Simulation summary

ordered In$_{0.5}$Ga$_{0.5}$Se (Cm), two-dimensional (2D) nanosheet, layer count 2 by MACE-MPA-0+D3(BJ) (machine-learned potential) => cleavage energy 0.3 J/m²
SbBr$_{3}$ (C2/m), two-dimensional (2D) nanosheet, layer count 2 by PBE+D3(BJ) => cleavage energy 0.2 J/m²
ordered WS$_{1.5}$Se$_{0.5}$ (P2/m), two-dimensional (2D) nanosheet, layer count 2 by PET-OMat-S+D3(BJ) (machine-learned potential) => cleavage energy 0.6 J/m²
Ga2TeSe (R3m), sheet, 1 layer by CHGNet 0.3.0+D3(BJ) (machine-learned potential) => cleavage energy 0.4 J/m²
ScSbSe$_{2}$Te (R3m), two-dimensional (2D) nanosheet, layer count 3 by PBE+D3(BJ) => cleavage energy 0.8 J/m²
BiSbSeTe$_{2}$ (Pm), two-dimensional (2D) nanosheet, number of layers: 1 by PBE+D3(BJ) => cleavage energy 0.4 J/m²
ordered Hf$_{0.5}$Zr$_{0.5}$NCl (R3m), two-dimensional (2D) nanosheet, layer count 2 by PBE+D3(BJ) => cleavage energy 0.3 J/m²
GeBi2Te4 (R-3m), sheet, 1 layer by vdW-DF-cx => cleavage energy 0.3 J/m²
WS$_{2}$ (P6$_{3}$/mmc), two-dimensional (2D) nanosheet, layer count 2 by PET-MAD-S 1.6+D3(BJ) (machine-learned potential) => cleavage energy 0.5 J/m²
alpha-GeSe, two-dimensional (2D) nanosheet, number of layers: 1 by DFT (LDA) (remark: doubtful) => cleavage energy 0.4 J/m²
ZnBi$_{2}$Se$_{4}$ (R$\bar{3}$m), two-dimensional (2D) nanosheet, number of layers: 1 by PET-OMAD-S+D3(BJ) (machine-learned potential) => cleavage energy 0.7 J/m²
SnSSe (P3m1), two-dimensional (2D) nanosheet, layer count 2 by MACE-MPA-0+D3(BJ) (machine-learned potential) => cleavage energy 0.4 J/m²
CdCl$_{2}$ (P$\bar{4}$m2), two-dimensional (2D) nanosheet, layer count 5 by r2SCAN+rVV10 (remark: doubtful: the cell may not be fully relaxed) => cleavage energy 0.2 J/m²
PbSiAsSb (R3m), two-dimensional (2D) nanosheet, number of layers: 1 by DFT (LDA) => cleavage energy 0.1 J/m²
SnZnSe$_{2}$ (R3m), two-dimensional (2D) nanosheet, layer count 4 by PET-OMat-S+D3(BJ) (machine-learned potential) => cleavage energy 0.4 J/m²
rhombohedral CrCl$_{3}$, two-dimensional (2D) nanosheet, number of layers: 1 by DFT (LDA) => cleavage energy 0.2 J/m²